DFT results

When monoclinic HfZrO₄ (Pc, #7) ((001) in-plane biaxial strain of -1.5%, no out-of-plane cell relaxation) is calculated with hybrid DFT (HSE06), the computed lowest direct band-gap energy E_dir is 5.943 eV.